Calculated properties

freestanding (110)-oriented tetragonal HfO2 (P42/nmc) thin film with a thickness of 6 cation layers, hkl in the 3.6 × 3.6 × 5.2 Å cell setting, 1 HCl/26 Å² adsorbed on each face; HSE06 on r2SCAN+rVV10 geometries (remark: not checked against measurements; the film left that phase as it relaxed, and what it became depends on the search; sensitive to the arrangement of H); absolute electrostatic potential energy difference between the vacuum regions on either side of the slab: 0.00 eV
a free-standing (110) film of 8 cation layers cut from cubic (Fm-3m) ZrO2, with 2 H2O taken up on each face per 36 Å² cell; PBEsol on r2SCAN+rVV10 geometries (remark: not checked against measurements; the film left that phase as it relaxed, and what it became depends on the search; sensitive to the arrangement of H); absolute electrostatic potential energy difference between the vacuum regions on either side of the slab: 0.02 eV
freestanding (101)-oriented tetragonal Hf0.5Zr0.5O2 (P42/nmc) thin film with a thickness of 5 cation layers, indexed with a = 3.6 Å, b = 3.6 Å, c = 5.2 Å, Hf and Zr on alternating planes, each surface with 4 NH in place of O per 45 Å²; r2SCAN+rVV10 (remark: not checked against measurements; sensitive to the arrangement of H); absolute electrostatic potential energy difference between the vacuum regions on either side of the slab: 0.06 eV; ionisation energy change ΔIE from the bare film (bulk band-edge reference, two-face average): -1.65 eV